At the HSE06 level, BaSrI₂Br₂ (space group Pmn2₁, No. 31) (remark: doubtful: it includes the strain energy of another functional's geometry) shows an energy relative to the composition-weighted average of BaIBr and SrIBr in their Pnma forms of 5.236 meV/atom.
At the GFN1-xTB (tight binding) level, HfSi3C4 (space group R3m) (remark: doubtful) shows an average electron effective mass of 5.77 m₀.
According to PBEsol, Be₃ZnSeTe₃ (space group Pm, No. 6) ((100)-plane biaxial strain: -1%) has a lowest optical phonon frequency at Γ (imaginary shown as negative) of 52.61 cm⁻¹.
At the PBEsol level, half-Heusler TiCoAs (remark: doubtful) shows a hole effective mass m_h* harmonically averaged over directions of 1.349 m₀.
At the HSE06 level, In5AlN6 (space group Cmmm) shows a volume of 12 Å^3/atom.
In experiments on LaAlO3 (R-3c), the formation enthalpy is -1801.6 kJ/mol (perovskite, 298 K). According to MACE-MPA-0 (machine-learned potential), rhombohedral perovskite LaAlO₃ has a ΔE_f of -3.5 eV atom⁻¹.
According to PBEsol+U, AgCr₂BiCl₈ (space group I422, No. 97) (remark: not the ground state) has a net spin moment of 0.7 μ_B/atom.
At the SevenNet-l3i5 (machine-learned potential) level, Mg₂NiN₂ (space group C2/m, No. 12) shows a lowest optical phonon frequency at Γ (imaginary shown as negative) of 119.4 cm⁻¹.
At the TASK level, Ba₂ZrPtO₆ (space group Fm3̄m, No. 225) shows a computed band gap E_g of 2.1 eV.
At the r2SCAN+rVV10 level, PtSBr2 (space group P21/m) (remark: without LO-TO splitting) shows a highest phonon wavenumber at q = 0 (without LO–TO splitting) of 395 cm⁻¹.
According to PBEsol, 15R-ZnS (space group R3m) (+3% biaxial strain in the (0001) plane) has a lowest optical phonon frequency at Γ (imaginary shown as negative) of 48.92 cm⁻¹.
According to vdW-DF-cx, NOBrF₄ (space group I4cm, No. 108) (at 3 GPa) has a lowest optical phonon frequency at Γ (imaginary shown as negative) of 66.12 cm⁻¹.